We ran PET-OMAD-S (machine-learned potential) on MgCd5As4 [P-42m] and found that its ΔH_f is 0.02 eV/atom.